First-principles data

Formula, Symmetry, System, Theory, Mean-field Néel temperature from disordered spins [K]
Zn2VO4, #74, transition: Néel, r2SCAN disordered spins, 88